Computed values

Sr3CaHf4O12 [Pm], self-trapped electron polaron by r2SCAN (remark: no self-trapped carrier was found) -> trapping energy 0.00 eV